Compound; Case; Method; Remark; Shortest Pd-N distance from the solute [Å]; Shortest Pd-Mo distance from the solute [Å]; Shortest Pd-Ti distance from the solute [Å]; Bader charge of the Pd solute [e]; Voronoi volume of the Pd solute [Å³]
Pd at the coincidence interface of Mo(110) with TiN(001); most stable site, one solute atom per 0.84 nm², matched at 12:10 surface cells, rotated by 26.2°, TiN strained by -1.9% and -4.1%; DFT-r2SCAN; an idealized interface, with no sites tried inside the TiN; 2.17; 2.64; 2.78; -0.76; 17.1